Simulation summary

We ran DFT-r2SCAN on CaAlSn<sub>2</sub> (I4/mmm) and found that its absolute value of eQV_zz/h at the aluminum nucleus is 1.52 MHz and its max. NQR freq. (Al) is 0.457 MHz.
When TaGe2 (I4/mmm) is calculated with DFT-r2SCAN, the absolute value of eQV_zz/h at the germanium nucleus is 3.46 MHz and the max. NQR freq. (Ge) is 0.577 MHz.
We ran r2SCAN+U on CaCrAs2O7 (P21/c) and found that its absolute value of eQV_zz/h at the chromium nucleus is 9.14 MHz and its max. NQR freq. (Cr) is 5.14 MHz.
When CoPd<sub>2</sub> (Immm) is calculated with DFT-r2SCAN, the absolute value of eQV_zz/h at the palladium nucleus is 28.8 MHz and the max. NQR freq. (Pd) is 8.57 MHz.
We ran DFT-r2SCAN on LaAu<sub>2</sub>Al (R-3m) and found that its absolute value of eQV_zz/h at the aluminum nucleus is 5.46 MHz and its max. NQR freq. (Al) is 1.64 MHz.
When RbSr<sub>2</sub>AtO<sub>6</sub> (R-3) is calculated with DFT-r2SCAN, the absolute value of eQV_zz/h at the strontium nucleus is 46.3 MHz, the max. NQR freq. (Sr) is 7.72 MHz, the electric field gradient (EFG) V<sub>zz</sub> at astatine nuclei is -2.70 ×10²¹ V/m², the EFG asymmetry parameter η at the At site is 0.00, the electric field gradient (EFG) V<sub>zz</sub> at oxygen nuclei is 14.0 ×10²¹ V/m² and the EFG asymmetry parameter η at the O site is 0.12.
When RbLiTeO<sub>4</sub> (I-4) is calculated with DFT-r2SCAN, the absolute value of eQV_zz/h at the lithium nucleus is 0.095 MHz, the max. NQR freq. (Li) is 0.048 MHz, the electric field gradient (EFG) V<sub>zz</sub> at tellurium nuclei is -0.187 ×10²¹ V/m², the EFG asymmetry parameter η at the Te site is 0.00, the electric field gradient (EFG) V<sub>zz</sub> at oxygen nuclei is 14.7 ×10²¹ V/m² and the EFG asymmetry parameter η at the O site is 0.03.
We ran DFT-r2SCAN on ScTaC (Pmmn) and found that its absolute value of eQV_zz/h at the tantalum nucleus is 2268 MHz, its max. NQR freq. (Ta) is 485 MHz, its electric field gradient (EFG) V<sub>zz</sub> at carbon nuclei is -0.58 ×10²¹ V/m² and its EFG asymmetry parameter η at the C site is 0.63.
We ran r2SCAN+rVV10 on La<sub>2</sub>MgAlSe<sub>5</sub> (Cmc2<sub>1</sub>) and found that its absolute value of eQV_zz/h at the aluminum nucleus is 2.99 MHz and its max. NQR freq. (Al) is 0.825 MHz.
We ran DFT-r2SCAN on SrHf(AsO<sub>4</sub>)<sub>2</sub> (P-3) and found that its absolute value of eQV_zz/h at the hafnium nucleus is 1029 MHz, its max. NQR freq. (Hf) is 221 MHz, its electric field gradient (EFG) V<sub>zz</sub> at arsenic nuclei is -9.32 ×10²¹ V/m², its EFG asymmetry parameter η at the As site is 0.00, its absolute value of eQV_zz/h at the arsenic nucleus is 70.1 MHz and its max. NQR freq. (As) is 35.0 MHz.
When Ni<sub>2</sub>HfAl (P6<sub>3</sub>/mmc) is calculated with DFT-r2SCAN, the absolute value of eQV_zz/h at the hafnium nucleus is 1434 MHz, the max. NQR freq. (Hf) is 307 MHz, the electric field gradient (EFG) V<sub>zz</sub> at aluminum nuclei is 4.01 ×10²¹ V/m², the EFG asymmetry parameter η at the Al site is 0.00, the absolute value of eQV_zz/h at the aluminum nucleus is 14.2 MHz and the max. NQR freq. (Al) is 4.26 MHz.
When CoMnGaO4 (P4122) is calculated with r2SCAN+U, the absolute value of eQV_zz/h at the manganese nucleus is 35.9 MHz, the max. NQR freq. (Mn) is 10.2 MHz, the electric field gradient (EFG) V<sub>zz</sub> at gallium nuclei is 5.66 ×10²¹ V/m², the EFG asymmetry parameter η at the Ga site is 0.47, the absolute value of eQV_zz/h at the gallium nucleus is 23.4 MHz and the max. NQR freq. (Ga) is 12.1 MHz.
When Cs<sub>3</sub>Sb<sub>2</sub>Br<sub>6</sub>Cl<sub>3</sub> (P-3m1) is calculated with r2SCAN+rVV10, the absolute value of eQV_zz/h at the bromine nucleus is 228 MHz, the max. NQR freq. (Br) is 114 MHz, the electric field gradient (EFG) V<sub>zz</sub> at chlorine nuclei is 11.7 ×10²¹ V/m², the EFG asymmetry parameter η at the Cl site is 0.01, the absolute value of eQV_zz/h at the chlorine nucleus is 23.2 MHz and the max. NQR freq. (Cl) is 11.6 MHz.
We ran r2SCAN+U on BaMn<sub>2</sub>Ti<sub>2</sub>O<sub>7</sub> (Imm2) and found that its absolute value of eQV_zz/h at the manganese nucleus is 23.5 MHz, its max. NQR freq. (Mn) is 6.57 MHz, its electric field gradient (EFG) V<sub>zz</sub> at titanium nuclei is 3.42 ×10²¹ V/m², its EFG asymmetry parameter η at the Ti site is 0.05, its absolute value of eQV_zz/h at the titanium nucleus is 20.4 MHz and its max. NQR freq. (Ti) is 4.37 MHz.
We ran r2SCAN+U on marsturite (NaCaMn<sub>3</sub>Si<sub>5</sub>O<sub>14</sub>(OH)) and found that its absolute value of eQV_zz/h at the calcium nucleus is 3.61 MHz, its max. NQR freq. (Ca) is 0.725 MHz, its electric field gradient (EFG) V<sub>zz</sub> at hydrogen nuclei is 1.70 ×10²¹ V/m², its EFG asymmetry parameter η at the H site is 0.15, its absolute value of eQV_zz/h at the hydrogen nucleus is 0.118 MHz and its max. NQR freq. (H) is 0.093 MHz.
We ran DFT-r2SCAN on Zn<sub>4</sub>B<sub>6</sub>O<sub>12</sub>S (I-43m) and found that its absolute value of eQV_zz/h at the boron nucleus is 0.137 MHz, its max. NQR freq. (B) is 0.069 MHz, its electric field gradient (EFG) V<sub>zz</sub> at oxygen nuclei is -9.61 ×10²¹ V/m², its EFG asymmetry parameter η at the O site is 0.82, its absolute value of eQV_zz/h at the oxygen nucleus is 5.95 MHz and its max. NQR freq. (O) is 1.62 MHz.
We ran DFT-r2SCAN on Sc<sub>4</sub>Rh<sub>7</sub>Ge<sub>6</sub> (Im-3m) and found that its absolute value of eQV_zz/h at the germanium nucleus is 3.59 MHz and its max. NQR freq. (Ge) is 0.598 MHz.
When Rb2NaTlAs2 (Ibam) is calculated with r2SCAN+rVV10, the absolute value of eQV_zz/h at the arsenic nucleus is 146 MHz and the max. NQR freq. (As) is 73.1 MHz.
When SrIn2Bi (P4/mmm) is calculated with r2SCAN+rVV10, the absolute value of eQV_zz/h at the indium nucleus is 132 MHz, the max. NQR freq. (In) is 21.3 MHz, the electric field gradient (EFG) V<sub>zz</sub> at bismuth nuclei is 57.6 ×10²¹ V/m², the EFG asymmetry parameter η at the Bi site is 0.00, the absolute value of eQV_zz/h at the bismuth nucleus is 587 MHz and the max. NQR freq. (Bi) is 97.9 MHz.
We ran r2SCAN+rVV10 on CsTlZrCl<sub>6</sub> (P-31c) and found that its absolute value of eQV_zz/h at the chlorine nucleus is 10.5 MHz and its max. NQR freq. (Cl) is 5.36 MHz.
When YAgZn4 (P6/mmm) is calculated with DFT-r2SCAN, the absolute value of eQV_zz/h at the zinc nucleus is 11.7 MHz and the max. NQR freq. (Zn) is 3.52 MHz.
We ran DFT-r2SCAN on Zr<sub>4</sub>Zn<sub>2</sub>N (Fd-3m) and found that its absolute value of eQV_zz/h at the nitrogen nucleus is 0.093 MHz and its max. NQR freq. (N) is 0.070 MHz.
When Ca2PdRuO6 (C2/m) is calculated with DFT-r2SCAN, the absolute value of eQV_zz/h at the ruthenium nucleus is 29.6 MHz and the max. NQR freq. (Ru) is 7.92 MHz.
We ran DFT-r2SCAN on Sr2BiO4 (Pbam) and found that its absolute value of eQV_zz/h at the bismuth nucleus is 268 MHz and its max. NQR freq. (Bi) is 42.4 MHz.
We ran DFT-r2SCAN on LaVAs<sub>3</sub> (Pbcm) and found that its absolute value of eQV_zz/h at the vanadium nucleus is 2.35 MHz and its max. NQR freq. (V) is 0.503 MHz.
We ran DFT-r2SCAN on CaLaNi<sub>2</sub>P<sub>2</sub> (P-3m1) and found that its absolute value of eQV_zz/h at the lanthanum nucleus is 37.9 MHz, its max. NQR freq. (La) is 8.11 MHz, its electric field gradient (EFG) V<sub>zz</sub> at nickel nuclei is 4.67 ×10²¹ V/m², its EFG asymmetry parameter η at the Ni site is 0.00, its absolute value of eQV_zz/h at the nickel nucleus is 18.3 MHz and its max. NQR freq. (Ni) is 9.15 MHz.
We ran r2SCAN+U on BaSrMn2O5 (P4/mmm) and found that its absolute value of eQV_zz/h at the strontium nucleus is 59.6 MHz, its max. NQR freq. (Sr) is 9.93 MHz, its electric field gradient (EFG) V<sub>zz</sub> at manganese nuclei is -4.78 ×10²¹ V/m², its EFG asymmetry parameter η at the Mn site is 0.00, its absolute value of eQV_zz/h at the manganese nucleus is 38.2 MHz and its max. NQR freq. (Mn) is 11.5 MHz.
We ran DFT-r2SCAN on TiZnSb (P4/nmm) and found that its absolute value of eQV_zz/h at the zinc nucleus is 11.1 MHz, its max. NQR freq. (Zn) is 3.34 MHz, its electric field gradient (EFG) V<sub>zz</sub> at antimony nuclei is -10.9 ×10²¹ V/m², its EFG asymmetry parameter η at the Sb site is 0.00, its absolute value of eQV_zz/h at the antimony nucleus is 143 MHz and its max. NQR freq. (Sb) is 42.9 MHz.
When SrMnCl6 (C2/c) is calculated with r2SCAN+U+rVV10, the absolute value of eQV_zz/h at the manganese nucleus is 14.3 MHz and the max. NQR freq. (Mn) is 4.28 MHz.
We ran DFT-r2SCAN on Ca<sub>2</sub>Pd<sub>3</sub>ZnSn<sub>4</sub> (P-4m2) and found that its absolute value of eQV_zz/h at the zinc nucleus is 3.06 MHz and its max. NQR freq. (Zn) is 0.918 MHz.
When Au4AlGe (C2/c) is calculated with DFT-r2SCAN, the absolute value of eQV_zz/h at the germanium nucleus is 13.6 MHz and the max. NQR freq. (Ge) is 2.13 MHz.
When CuGePSe (R3m) is calculated with DFT-r2SCAN, the absolute value of eQV_zz/h at the germanium nucleus is 5.04 MHz, the max. NQR freq. (Ge) is 0.840 MHz, the electric field gradient (EFG) V<sub>zz</sub> at phosphorus nuclei is -7.86 ×10²¹ V/m², the EFG asymmetry parameter η at the P site is 0.00, the electric field gradient (EFG) V<sub>zz</sub> at selenium nuclei is 33.5 ×10²¹ V/m² and the EFG asymmetry parameter η at the Se site is 0.00.